First-principles data

Crystal	System	Functional	Electron affinity [eV]
zinc-blende SiC(110) surface	d_slab = 9.3 Å, hydrogen termination	HSE06@PBE	2.72